Computed values

| compound | symmetry | case | functional | remark | surface energy γ [J m⁻²] |
|---|---|---|---|---|---|
| niobium vanadium oxide (Nb3V7O20) | #1 | (1 -1 0) face | r²SCAN | - | 0.8 |
| TlHfO(AsO4) | #33 | (1 0 0) face | r²SCAN | - | 0.9 |
| CuNb2O6 | P21/c | (100) surface | r2SCAN+U+rVV10 | - | 1.1 |
| BaYS2 | R-3m | (10-14) surface | r²SCAN | - | 0.5 |
| sodium tantalum selenide (Na3TaSe4) | #114 | (1 0 1) face | r2SCAN+rVV10 | - | 0.3 |
| vanadium sulfide (V5S8) | #12 | (1 1 -1) face | r²SCAN | - | 0.5 |
| manganese cobalt arsenide (Mn3Co2As5) | #194 | (10-13) face | r²SCAN | - | 1.1 |
| Nb-V compound Nb3V | #225 | (3 3 1) face | r2SCAN+rVV10 | - | 2.7 |
| Li2B6O9F2 | Cc | (021) surface | r²SCAN | perhaps lowered by a distortion | 0.8 |
| LiYO2 | R-3m | (0001) surface, another cut | r²SCAN | may be polar | 2.2 |
| barium tungsten oxide (Ba4WO7) | #14 | (1 0 -1) face | r²SCAN | - | 0.7 |
| Zn5Sn2Si3N10(1 0 1) | #82 | - | r2SCAN+rVV10 | may be polar | 2.6 |
| zinc beryllium telluride (ZnBe3Te4) | #156 | (10-10) face | r2SCAN+rVV10 | - | 0.5 |
| potassium tungsten oxide (KWO3) | #201 | (1 1 1) face | r²SCAN | - | 0.7 |
| Zr4SiCN4(01-15) | #160 | - | r²SCAN | - | 2.2 |
| LiCuGaAlS4 | P2221 | (011) surface | r2SCAN+rVV10 | - | 0.8 |